{"compound": "[Ce(C2H6O7P2)(H2O)6]+ in water", "system": "capped square antiprismatic, doublet, ligand bound by 1 alcohol OH and 2 phosphoryl O, protonated at coordinated alcohol O and phosphoryl O ×2; ligand, in any protonation state: 1-hydroxyethane-1,1-diphosphonate", "method": "ωB97M-V/SMD//B3LYP-D4 with no outer waters", "Ce partial atomic charge (IAO) [e]": 1.42, "intrinsic atomic orbital charge on the 1-hydroxyethane-1,1-diphosphonate ligand [e]": -1.33, "average H2O ligand charge (IAO) [e]": 0.15, "IAO charge on the most positive H [e]": 0.432, "N_α − N_β on Ce": 1.01}